DFT results

- Zn3Te2Se [Cc, monoclinic], (1 3 -3) surface: r2SCAN+rVV10 surface energy 0.46 J/m2
- Cr2Rh5 [C2/c, monoclinic], (2 0 1) surface: DFT-r2SCAN surface energy 2.16 J/m2
- Si2(CN2)N2 [Aea2, orthorhombic], (1 1 1) surface: r2SCAN+rVV10 (remark: may be polar) surface energy 1.82 J/m2
- Zn2GeSiP4 [I-4], (102) surface: DFT-r2SCAN surface energy 0.98 J/m2
- double perovskite Ba2ZnMoO6, (2 1 0) surface: DFT-r2SCAN surface energy 0.98 J/m2
- Fe2Ir3 [I4/mmm, tetragonal], (1 0 5) surface: DFT-r2SCAN surface energy 2.33 J/m2
- C6F8 [P21/c, monoclinic], (1 0 2) surface: r2SCAN+D4 surface energy 0.09 J/m2
- SiClF3 (silicon chloride trifluoride) [P21, monoclinic], (2 1 -1) surface: r2SCAN+rVV10 surface energy 0.11 J/m2
- Mn2Pd3 [I4/mmm], (110) surface: DFT-r2SCAN surface energy 1.67 J/m2
- HfTiO4 [P21212], (111) surface: DFT-r2SCAN surface energy 1.24 J/m2
- Ni3Ir2 [R-3m, rhombohedral], (01-18) surface: DFT-r2SCAN surface energy 2.40 J/m2
- SmGa2 [P6/mmm, hexagonal], (0001) surface: DFT-r2SCAN surface energy 1.59 J/m2